Calculated properties

Task: estimate the PBEsol result for monoclinic CuNiAuIn2 in Cm.
Answer: average volume per atom 17.1 Å³ per atom

Task: estimate the PET-MAD-S 1.6 (machine-learned potential) result for tetragonal Ti2TaVGe2 in P-4m2.
Answer: average volume per atom 16.0 Å³ per atom

Task: estimate the PET-MAD-S 1.6 (machine-learned potential) result for Cs3RbNa4Se2Te2 in I4mm.
Answer: average volume per atom 36.0 Å³ per atom

Task: estimate the PET-MAD-S 1.6 (machine-learned potential) result for trigonal IrAg2CuAl4 in P3m1 ([11-20] axis strained uniaxially by +1.6%).
Answer: average volume per atom 15.8 Å³ per atom